First-principles data

compound; symmetry; system; method; remark; result
ScRh4Ga3; R-3m, No. 166; neutral Sc antisite on the Rh site (ScRh) (14-fold site), 32-atom supercell, referenced to the pure elements; PET-MAD-S 1.6 (machine-learned potential); -; formation enthalpy 0.58 eV
ordered Rb0.5K1.5NaAs(11-20) surface; P3m1, No. 156; 10.6 Å thin film; r2SCAN+rVV10; -; valence band maximum below the vacuum level 2.81 eV
Cd3Zn2S5; -; (100) film, about 8 Å thick ({110} on the underlying cubic axes); DFT-r2SCAN; -; valence band maximum below the vacuum level 6.22 eV
RhPt4(110) surface; I4/m, No. 87; 4.4 Å thin film; SOGGA; -; E_vac − EF 5.51 eV
BaNiCu2; R3m; (11-20) surface, 10.4 Å film; MS0; doubtful: it includes the strain energy of another functional's geometry; surface energy 0.87 J/m2
Cs2TaBrI5; I4mm; S substituting for Br, 1 in 4; DFT-r2SCAN; -; "lattice parameter a 8.212 Å; unit-cell edge length c 11.47 Å; mean dopant–nearest-neighbour distance 2.182 Å; relative change in mean atomic volume 0.048 %"
WC-type hafnium monosulfide(11-20) surface; P-6m2, No. 187; 6.7 Å thin film; r2SCAN+SOC; -; DOS within ~0.2 eV of EF 0.545 states/eV per atom
HfNbN2; Pbcm, No. 57; -; DFT-r2SCAN; -; "lattice parameter a 6.114 Å; unit-cell edge length b 5.289 Å; unit-cell edge length c 5.509 Å"
MgPt5Ag2; C2/m, No. 12; neutral interstitial B atom (B_i), supercell size: 32 atoms; DFT-r2SCAN; -; DOS within ~0.4 eV of EF 0.582 states/eV per atom
Y3SnTe2; Immm; I substituting for Te, 25% I; DFT-HSE06; -; DOS within ~0.4 eV of EF 0.378 states/eV per atom
Ca2Rh3AlSi4; P-4m2, No. 115; neutral vacant Rh site (VRh) (5-fold site), supercell size: 30 atoms; DFT-HSE06; -; DOS within ~0.4 eV of EF 0.363 states/eV per atom
AgAsS; Pnma, No. 62; -; HSEsol; -; "calculated largest spacing between adjacent energy levels near the Fermi level 0.576 eV; calculated energy separation between the highest filled and lowest empty states 0.576 eV"